First-principles data

## RbBS3 (space group P21/c)
DD-RSH-CAM with spin-orbit coupling results
offset of the lowest direct gap above the band gap calculated with DD-RSH-CAM: 0.09 eV

## hexagonal Ga2SeS (space group P63mc)
DD-RSH-CAM with spin-orbit coupling results
offset of the lowest direct gap above the band gap calculated with DD-RSH-CAM: 0.26 eV

## orthorhombic MgKBr3 (space group Pnma)
DD-RSH-CAM with spin-orbit coupling results
offset of the lowest direct gap above the band gap calculated with DD-RSH-CAM: 0.00 eV

## tetragonal HgTl2GeSe4 (space group I-42m)
DD-RSH-CAM with spin-orbit coupling results
offset of the lowest direct gap above the band gap calculated with DD-RSH-CAM: 0.00 eV

## senarmontite (antimony(III) oxide)
DD-RSH-CAM with spin-orbit coupling results
offset of the lowest direct gap above the band gap calculated with DD-RSH-CAM: 0.12 eV

## cubic ZrRaS3 (space group Pm-3m)
DD-RSH-CAM with spin-orbit coupling results
offset of the lowest direct gap above the band gap calculated with DD-RSH-CAM: 0.31 eV

## Ca3PN (space group Pnma)
DD-RSH-CAM results
offset of the lowest direct gap above the band gap calculated with DD-RSH-CAM: 0.00 eV

## orthorhombic Ge2SeS (space group Pmn21)
DD-RSH-CAM with spin-orbit coupling results
offset of the lowest direct gap above the band gap calculated with DD-RSH-CAM: 0.15 eV

## trigonal Hg3S2 (space group P3221)
DD-RSH-CAM with spin-orbit coupling results
offset of the lowest direct gap above the band gap calculated with DD-RSH-CAM: 0.16 eV

## trigonal ZnBaS2 (space group P3121)
DD-RSH-CAM with spin-orbit coupling results
offset of the lowest direct gap above the band gap calculated with DD-RSH-CAM: 0.00 eV

## orthorhombic silver sulphide (space group Cmcm)
DD-RSH-CAM with spin-orbit coupling results
offset of the lowest direct gap above the band gap calculated with DD-RSH-CAM: 0.44 eV

## triclinic PbSrBr4 (space group P-1)
DD-RSH-CAM with spin-orbit coupling results
offset of the lowest direct gap above the band gap calculated with DD-RSH-CAM: 0.08 eV